Computed values

crystal; system; method; remark; result
amorphous SiO2 with 4.1 OH/nm²; "reaction [C8H17O3P]H* + Hf(NMe2)4 → [C8H17O3P]Hf(NMe2)3* + HNMe2 (Hf(NMe2)4 = tetrakis(dimethylamido)hafnium) at a full inhibitor layer of octylphosphonic acid (bound by OctPO3H2 + OH* → PC8H18O3* + H2O; 4.1 per nm²), less one molecule per cell,, 1.45 nm² cell, gas at 10 Pa"; transition-state theory on optB88-vdW//r2SCAN+rVV10; "not checked against measurements; a higher saddle may lie on the way; an unconfirmed saddle; one patch of a glass that a learned potential made; the reference layer relaxed to a lower form; the slab has a lower form; with estimated vibrations"; "Arrhenius activation energy of the reaction from the adsorbed state (250 °C) 0.35 eV; log10 of the rate constant of the reaction from the adsorbed state in s⁻¹ (250 °C) 8.9; log10 of the reverse rate constant in s⁻¹ (250 °C) 3.2; log10 of the reaction probability per collision (250 °C) -0.7"
amorphous HfO2 with 6.7 OH/nm²; "reaction O-[C4H12NSi]* + Hf(OiPr)4 → O-Hf(OiPr)3* + [C4H12NSi]OiPr (Hf(OiPr)4 = tetraisopropoxohafnium) at a full inhibitor layer of bis(dimethylamino)dimethylsilane (bound by SiMe2(NMe2)2 + H* → SiC4H12N* + C2H7N; 1.7 per nm²), less one molecule per cell,, 1.19 nm² cell"; HSE06-D3(BJ)//r2SCAN+rVV10; "not checked against measurements; crowded by its periodic images; one patch of a glass that a learned potential made"; activation barrier (from the adsorbed state) 1.61 eV
bare (0001) face of ruthenium; "H2O adsorbed on a full inhibitor layer of methanethiol (bound by MeSH → CH3S* + ½ H2; 6.3 per nm²), 1.57 nm² cell"; transition-state theory on r2SCAN+rVV10; this method missed its lab check on layers' densities and losses; "Arrhenius activation energy of molecular desorption (250 °C) 0.53 eV; log10 of the prefactor of molecular desorption in s⁻¹ (250 °C) 15.3; log10 of the rate constant of molecular desorption in s⁻¹ (150 °C) 8.9; log10 of the rate constant of molecular desorption in s⁻¹ (250 °C) 10.2; log10 of the rate constant of molecular desorption in s⁻¹ (350 °C) 11.0; log10 of the rate constant of molecular desorption in s⁻¹ (450 °C) 11.5"
clean (100) surface of TiN; "reaction GaMe3 → GaMe2* + Me* (GaMe3 = trimethylgallium) at a full inhibitor layer of butanethiol (bound by BuSH → C4H9S* + ½ H2; 5.6 per nm²), less one molecule per cell,, 1.78 nm² cell"; rev-vdW-DF2//r2SCAN+rVV10; "not checked against measurements; the inhibitors move aside, over an unknown barrier; the reference layer relaxed to a lower form"; reaction energy (from the separated reactants to the adsorbed products) 0.91 eV
bare W(110); "reaction C4H9S* → C4H9* + S* at a full inhibitor layer of butanethiol (bound by BuSH → C4H9S* + ½ H2; 6.1 per nm²), 1.48 nm² cell"; optB88-vdW//r2SCAN+rVV10; r2SCAN+rVV10 missed its lab check on layers' densities and losses; activation barrier 0.48 eV
bare (110) face of copper; "reaction Ru(tmm)(CO)3 → C7H5O3Ru* + H* (by C-H scission; Ru(tmm)(CO)3 = tricarbonyl(trimethylenemethane)ruthenium), 1.08 nm² cell"; RPBE//r2SCAN+rVV10; not checked against measurements; reaction energy (from the separated reactants to the adsorbed products) 0.74 eV